Calculated properties

compound & space group & system & functional & remark & result \\
\hline
orthorhombic PbSnGe4Si10 & Amm2 & -0.75% (010) biaxial strain & GW (G0W0@r²SCAN) & - & computed smallest direct gap 0.926 eV \\
MgY2S3 & P-3m1 & - & HSE03 & - & bulk modulus 88 GPa \\
Fe7Pb & I4/mmm & - & SCAN+rVV10 & doubtful: it includes the strain energy of another functional's geometry & formation energy 0.14 eV per atom \\
tetragonal CoVTa & P4/nbm & - & r²SCAN+rVV10 & - & density of states within about 0.4 eV of the Fermi level 1.008 states/eV per atom \\